CaCo₂Sb₂O₈ [Cmc2₁] by r2SCAN+U -> theoretical band gap 1.67 eV
Tl₂Mg₂(SO₄)₃ langbeinite by HSE06 hybrid DFT -> theoretical band gap 6.34 eV
Hf₂CI₂ [P-3m1] by r2SCAN+D4 -> E_f -0.96 eV per atom
Ni₁₄O₁₅ [C2/m] by r2SCAN meta-GGA -> max. atomic moment 1.59 Bohr magnetons, μ0M 0.00 T, magnitude of the spin polarisation P at the Fermi energy 0.00 %, energy of the lowest non-ferromagnetic order relative to the ferromagnetic state -105 meV per magnetic atom
γ-GeTe [Pnma] by r2SCAN+rVV10 -> K0 29 GPa [experiment: GeTe (R3m): bulk modulus = 49.9 GPa]
hexagonal Ge₂Sb₂Te₅ by r2SCAN+D4 -> daylight transmittance at a film thickness of 10 nm 9 %, hyperbolic bandwidth 0.00 eV, CIE 1976 a,b chroma 1, CIELAB L* 87, a* (+ red, − green) -1, colour coordinate b* -1
Y₅TaMo₂O₁₆ [P2/c] by r2SCAN meta-GGA -> atomic volume 12.6 Å3/atom
Mg₃NiO₄ [Pm-3m], temperature: 300, grain: 20 by Boltzmann equation in PET-OMat, on a structure that the potential relaxed and DFT didn't -> orientationally averaged lattice thermal conductivity κ_lat with grain-boundary scattering (d = 20 nm, T = 300 K, ML potential, BTE) 8.54 W/m·K
Ba₂PbTiO₆ [Fm-3m] by r2SCAN meta-GGA -> net spin moment 0.00 μB per atom
KP₃ [R3] by HSE06 hybrid DFT -> net spin moment 0.00 μB per atom
CaAl₂O₄ [P2₁] by r2SCAN meta-GGA -> static εr 8.7
KLa₂Mn₂O₇ [I4/mmm] by r2SCAN meta-GGA -> average C_abs/V of a small sphere in water (λ = 400–700 nm) 12.7 μm² per μm³
Se₃S [P3₁21] by r2SCAN meta-GGA -> mass density 3.86 g cm⁻³, energy above the lowest-energy combination of other phases 28 meV atom⁻¹, crystal binding energy relative to isolated atoms 2.61 eV per atom
Sr₅Sm₂Rh [R-3m] by r2SCAN meta-GGA (remark: 4f moments left out) -> net spin moment 0.12 μB per atom
BeCl₂ [Pa-3] by PBE0 -> high-frequency dielectric constant ε∞ 2.44, frequency of the softest optical mode at the Brillouin-zone center 41 cm^-1, top of the phonon spectrum at Γ with the LO–TO correction applied 666 cm^-1
Fe₄W₂O₉ [Cc] by r2SCAN+U -> theoretical Eg^dir 1.69 eV
FeTiTe [F-43m] by r2SCAN meta-GGA -> mass density 7.70 g cm⁻³, energy above the lowest-energy combination of other phases 150 meV atom⁻¹, crystal binding energy relative to isolated atoms 4.28 eV per atom
GaSb₃O₆(210) surface [P2₁/c] by r2SCAN+rVV10 -> γ_surf 0.42 J/m^2
Ca₂(CO₃)F₂ [Pbcn] by HSE06 hybrid DFT -> theoretical Eg^dir 7.41 eV
Li₂GeSe₃ [Cc] by ensemble Monte Carlo (on r2SCAN's valleys corrected by HSE06) (remark: with couplings borrowed from higher states) -> relative decrease in electron velocity between the peak-velocity field and twice that field 10 %, peak drift velocity vp of electrons 0.47 10⁷ cm/s, E-field to attain 90% of max. electron velocity 340 kV/cm, electron drift mobility in the field direction from Monte Carlo simulation 25 cm²/(V s), average electron energy at 100 kV/cm 0.047 eV, electron v_avg from x = 0 to 50 nm under an applied field of 100 kV/cm 0.21 10⁷ cm/s
YBC5 [Amm2] by r2SCAN meta-GGA -> net spin moment 0.00 μB per atom
Li₂BeGe [F-43m] by r2SCAN+rVV10 -> shear modulus 61 GPa, Young's modulus of elasticity 138 GPa
CaNi₂Si₂ [I4/mmm], spin-orbit: if heavy by phonons alone in r2SCAN, at 300 K -> intrinsic (phonon-limited) resistivity ρ at 300 K 13.15 μΩ cm, electron MFP at 300 K (r²SCAN, incl. SOC correction if any) 7.9 nm
ZrMoN2 [Pnma] by r2SCAN meta-GGA -> E_f -1.28 eV per atom